{"formula": "S substituting for Rh at the Σ3 (112)[1-10] symmetric tilt grain boundary in CsCl-type RhAl", "case": "substituting on the most compressed Rh site, one solute atom per 0.87 nm²", "xc": "r2SCAN meta-GGA", "remark": "not checked against measurements", "segregation energy relative to a substitutional site in bulk RhAl (negative = favorable segregation) [eV]": -0.77}